Calculated properties

* bare Si(100) p(2x2) slab with tilted dimers, one impact of a neutral 50 eV Xe atom, projectile launched perpendicular to the surface, aimed to miss top-layer silicon by 1.79 Å and silicon 1.4 Å deep by 0.84 Å, 0 K substrate, depths taken from the highest host atom, negative above it: r2SCAN molecular dynamics (remark: one trajectory, not a mean) distance from the projectile to the nearest atom at 48.9 fs 1.98 angstrom, distance from the projectile to the nearest atom at 175 fs 2.83 angstrom, distance from the projectile to the nearest atom at 457 fs 3.01 angstrom, distance from the projectile to the nearest atom at 751 fs 3.44 angstrom, distance from the projectile to the nearest atom at 1045 fs 3.66 angstrom
* the aqueous cleavage of the Sc-N bond of ScCl2(H2O)-NHSc(OH)2(H2O) (a cluster model of ScN) by acid hydrolysis with H3O⁺, 3 further explicit waters, etchant at 1 mol/L, hydrolysis: r2SCAN-D4/SMD//B3LYP-D4 (remark: this method missed its lab check; includes the metal's uptake of water; the metal may hold too few waters; forms with a further bridge, which can be much lower, were left out) Gibbs free energy of association of the separated reactants into the reactant complex at 25 °C -124.3 kJ/mol, Gibbs energy of the transition state relative to the separated reactants (Sc-N breaks and 2 H transfers, 25 °C) -68.1 kJ/mol, free energy of the product complex with respect to the isolated reactants at 25 °C -173.4 kJ/mol
* zinc-blende GaAs (F-43m), Be on Ga's site next to a vacancy of As, charge +2, atom: Be with 3 As at 2.21 Å, part of the defect: r2SCAN ground-state partial charge on beryllium from Bader analysis 1.55 e
* tetragonal strontium titanate (I4/mcm, #140), Ni_Ti, overall spin moment 0 μB when the defect charge is 0, 1 μB when it is -1: r2SCAN (remark: one charge is never the lowest (negative U); depends on the cell's size; may include a distortion of the host itself; this method missed its lab check) (0/1−) thermodynamic transition level above the valence band edge 0.82 eV, (0/1−) thermodynamic transition level below the conduction band edge 1.48 eV
* H2* → 2 H* on I-precovered Ir(111) (5.8 I/nm²), simulation cell of 1.03 nm² in the surface plane: harmonic transition-state theory on r2SCAN+rVV10//rev-vdW-DF2 (remark: the same calculation in rev-vdW-DF2 missed its lab check on clean surfaces' barriers; no saddle, as the path falls straight to the products) log₁₀(k_−1/s⁻¹), reverse step, per site with θ = 1 for each reacting adsorbate, T = 300 °C 5.5, decadic logarithm of the reactive sticking coefficient at 300 °C in the absence of blocking by the layer -0.1
* NH2-terminated α-cristobalite SiO2(101) at 4.9 NH2 nm⁻², etch step (*O)3SiF + HF(g) + H2O(g) → (*O)2SiF2 + *OH + H2O(g) (HF breaking the Si-O back bond, with H2O as the proton's relay), periodic slab with a lateral area of 1.63 nm²: HSE06-D3(BJ)//r2SCAN+rVV10 with a ωB97M-V cluster correction (remark: not checked against measurements; a better way to the gas may need less; the surface is metastable, as it has a lower form) energy required to desorb the volatile reaction product 0.46 eV
* alpha-quartz GeO2 (P3121), P on Ge's site next to a vacancy of Ge, charge -1, C1 symmetry, local vibrational mode: the highest of 6 found about its light atoms, mainly a stretch of O-P: r2SCAN (remark: further local modes may be missing) fraction of the mode's kinetic energy on one O atom 1.46 Å from the defect P atom 0.57, fraction of the mode's kinetic energy localized on the defect's P atom 0.41, vibration angle of the defect's P atom with respect to the c-axis 43 degrees
* aqueous cleavage of the Si-O bond of Si-OH at a corner of the cube Si8O12, whose other corners bear H (a cluster model of SiO2) by HF, 3 extra explicit H2O, [etchant] = 1 M, associative pathway: ωB97M-V/SMD//B3LYP-D4 (remark: this method missed its lab check; in ωB97M-V/SMD it lies below a neighboring minimum, so is no barrier from that side) ΔG(TS3, Si–O cleavage) vs. separated reactants at 25 °C 42.7 kJ/mol
* indium gallium oxide (amorphous, 1 In per 1 Ga), In atom (bonded to 5 O at 2.11 to 2.18 Å), melt-quench model no. 5, without defects: r2SCAN (remark: such values missed their lab check, which had only other elements; a learned potential made the glass) indium-115 quadrupolar coupling C_Q 205 MHz, quadrupole asymmetry parameter η 0.29
* indium zinc oxide (amorphous, 2 In per 1 Zn), Zn atom (with a share of the trapped electrons; neighbours O at 1.96, 1.99 and 2.08 Å; nearest metal In at 2.82 Å; 4.08 Å from the defect) at interstitial H (charge -1; as a hydroxyl; nearest metals Zn at 2.5 Å, In at 2.5 Å, Zn at 2.5 Å, In at 2.9 Å and Zn at 3.1 Å): LAK ΔSCF on r2SCAN geometries (remark: not checked against measurements; a learned potential made the glass; it may ionize in a larger cell; metals trap two of the electrons, and in HSE06 such forms are almost never as stable as charge +1; without the cell's charged background, about 0.2 eV higher per unit of positive charge) ΔEB(Zn 2p) with respect to the pristine-film Zn average -0.17 eV
* amorphous In-Ga oxide (In:Ga = 1:5), O atom (bonded to 2 In and 2 Ga; 3.39 Å from the defect) at interstitial H (charge -1; as a hydroxyl; nearest metals Ga at 2.5 Å, Ga at 2.5 Å, Ga at 2.6 Å, Ga at 2.6 Å and Ga at 2.9 Å): r2SCAN (remark: such values missed their lab check; a learned potential made the glass; metals trap two of the electrons, and in HSE06 such forms are almost never as stable as charge +1; includes a lasting rearrangement of the glass) oxygen-17 quadrupolar coupling C_Q -2.78 MHz, quadrupole asymmetry parameter η 0.80
* O-site vacancy in amorphous quaternary In–Hf–Zn–O, In:Hf:Zn = 3:1:2, mean of the values at the individual sites: HSE06 + transition-state theory with r2SCAN prefactors (remark: a learned potential made the glass; not checked against measurements; leaves out hops that are too fast for the theory, which lowers the mean) log10 rate constant (s⁻¹) at 250 °C for the lowest-barrier vacancy migration step, q = +2 7.4, log10 rate constant (s⁻¹) at 400 °C for the lowest-barrier vacancy migration step, q = +2 8.6
* beta-Ga2O3 (C2/m), Li on Ga's site next to Ti on Ga's site, charge +1, spin 1, on the Ga site with 4 O at a mean 1.84 Å and the Ga site with 6 O at a mean 2.00 Å, about C1 symmetry, nucleus: O with 2 Ga at 1.89 to 2.01 Å and 1 Li at 1.93 Å, with the most spin: r2SCAN on HSE06 geometries oxygen-17 quadrupole coupling constant (QCC) -10.7 MHz, N↑ − N↓ in the atom's Voronoi cell 0.746 electrons
* 6-layer stack of MoS2 in AbA BcB CaC AbA CaC AbA stacking, atomic planes listed from the bottom, A/B/C for anions and a/b/c for cations: HSE06 on r2SCAN+rVV10 geometries (remark: not checked against measurements) mean electrostatic potential at the atomic positions in layer 2 referenced to that in layer 1 (bottom layer counted first) -43.3 mV, mean electrostatic potential at the atomic positions in layer 3 referenced to that in layer 2 (bottom layer counted first) -51.4 mV, mean electrostatic potential at the atomic positions in layer 4 referenced to that in layer 3 (bottom layer counted first) -50.7 mV, mean electrostatic potential at the atomic positions in layer 5 referenced to that in layer 4 (bottom layer counted first) 49.4 mV, mean electrostatic potential at the atomic positions in layer 6 referenced to that in layer 5 (bottom layer counted first) -55.9 mV
* tantalum aluminum carbide Ta2AlC (P6_3/mmc, #194), La diffusion via vacancies, substitutional on the Al site, paired with V_Al: RPBE on r2SCAN geometries (remark: not checked against measurements; an upper bound; activation energies built on it missed their lab check) migration barrier within the (001) plane 1.11 eV, peak energy of the highest impurity–vacancy exchange step, measured from the most strongly bound impurity–vacancy pair 0.27 eV
* the aqueous cleavage of the Si-Cl bond of Si(SiH3)3-Cl (a cluster model of silicon after a halogen's etch) by acid hydrolysis with H3O⁺, 2 further explicit waters, etchant at 1 mol/L, associative path: PBE0-D3(BJ)/SMD//B3LYP-D4 (remark: this method missed its lab check; the change with temperature is unreliable; rough, as its top isn't a saddle; probably too high, as the hydronium must stay beside the bond) log10 of the Eyring rate constant per bond (s⁻¹) at 80 °C and 1 M etchant -1.0, log10 of the Eyring rate constant per bond (s⁻¹) at 160 °C and 1 M etchant 0.0
* amorphous InGaZnO4 surface with 6.9 OH groups per nm², band of the Ga-O stretch of OH bonded to Ga (the lower in wavenumber of 2 such; one mode per cell) at the reacting site after the step O-H* + O-AlMe2* → (O)2AlMe* + CH4 (earlier: AlMe3 monomer binds at O-H and loses Me as CH4), lateral cell size 1.2 nm²: PBEsol (remark: not checked against measurements; one small patch, and a learned potential made the glass; another conformer than in r2SCAN+rVV10; the product may have lower forms) integrated IR absorption intensity per cell, polarised along the surface normal 6.0 km/mol
* gallium nitride, Be_Ga-As_N complex, charge 0, spin 1/2, about Cs symmetry, nucleus: N with 1 Be at 1.73 Å and 3 Ga at 1.94 to 1.98 Å, 3.02 Å from the atom with the most spin: DD-PBE0 on HSE06 geometries (remark: the sign means little, as η is near 1) ¹⁴N nuclear quadrupole coupling constant -0.85 MHz
* α-In2Se3-type Al2Te3 monolayer, AbCaB stacking with sixfold metals and central anion centred, polar-form lattice: LDA (remark: not checked against measurements; the gap closes away from the polar form, so it's sensitive to the k-mesh) total energy referenced to the polar state 148.27 meV per 5-atom cell
* gaseous Bi(vinyl)3, name: trivinylbismuth: binary-encounter-Bethe (BEB) theory on G0W0 levels//ωB97X-D3(BJ) (remark: not checked against measurements) total electron-impact ionization cross section at 10 eV 0.336 Å², total electron-impact ionization cross section at 12 eV 2.04 Å², total electron-impact ionization cross section at 15 eV 4.81 Å², total electron-impact ionization cross section at 20 eV 9.65 Å², total electron-impact ionization cross section at 30 eV 16.3 Å², total electron-impact ionization cross section at 50 eV 20.9 Å²
* V_Ga near the interface of SiO2 on the polar faces of Al0.25Ga0.75N, d = 5.8 Å from interface 1 on the Al0.25Ga0.75N side, metal-polar Al0.25Ga0.75N (0001) contacting SiO2, 4×N coordination: r2SCAN (remark: one site in one model; not converged with the cell's size; an unsure charge correction; the same calculation in HSE06 missed its lab check) U_eff = E(q+1) + E(q−1) − 2E(q) at q = -1 0.43 eV, U_eff = E(q+1) + E(q−1) − 2E(q) at q = -2 0.33 eV
* Al(iPr-amd)(C2H5) adsorbed on Al/Cu-terminated η2-CuAl(001) (axes b < c < a), iPr-amd: N,N'-diisopropylacetamidinate: r2SCAN+rVV10//rev-vdW-DF2 (remark: the same calculation in rev-vdW-DF2 missed its lab check) energy of formation from Al(s), CH4(g), NH3(g) and H2(g) 6.05 eV
* regular C-C bond with added Cl near the interface of SiO2 on the polar faces of 4H-SiC (model 4), 1.1 Å deep in 4H-SiC, interface 1, Si-face (0001) 4H-SiC/SiO2: HSE06 (remark: one site in one model; the passivant doesn't stay bonded at the defect; the defect moves or rebonds away from this site; not checked against measurements) Eb(Cl) at constant q = 0 (vs. free Cl atom, Eb > 0 means bound) -0.12 eV
* Ruddlesden-Popper Sr5Ti4O13 with 1 La for Sr and 1 Sc for Ti in 2 formula units, lowest arrangement found, stress-free, space group P1, the ideal Ruddlesden-Popper cell's axes a ≤ b, single domain at 0 K and fixed strain: PBEsol (remark: the same calculation in r2SCAN+rVV10 missed its lab check; seems to include a switch that may be irreversible; the cell is polar, so this may be a frozen ferroelectric's response) dielectric constant along a between fields of ±1 MV/cm 157, a-axis polarisation induced by a field of 1 MV/cm in the less polarisable sense 9.62 μC/cm², Wst (1 MV/cm, E ∥ a, stiffer sense) 4.19 J/cm³, a-axis polarisation induced by a field of 1 MV/cm in the more polarisable sense 18.05 μC/cm², Wst (1 MV/cm, E ∥ a, softer sense) 5.52 J/cm³